{"compound": "SnSc₂Te₄", "space_group": "I4̄m2, No. 119", "method": "rev-vdW-DF2", "calculated bandgap energy [eV]": 0.26}
{"compound": "In3Ga2BSb6", "space_group": "P3m1", "system": "+2% biaxial strain in the (11-20) plane", "method": "r2SCAN+D4", "calculated bandgap energy [eV]": 0.00}